At the DFT-PBE level, hcp Mg (P63/mmc, no. 194) (external pressure of 1.5 GPa) (remark: doubtful) shows a density of electronic states g(E) within roughly 0.2 eV on either side of the Fermi level of 0.360 states/eV per atom.
At the DFT-PBEsol level, NaYAsBr (P4/mmm, no. 123) (-2% (001) biaxial strain) shows a (001) out-of-plane strain of 0.685 %.
According to PBE+U, Eu2Zn5Pb (Cmcm) has a volume of 23.1 Å^3/atom.
At the TPSS level, Hf2N2S (P-3m1, no. 164) shows an effective mass of electrons of 0.44 m_0.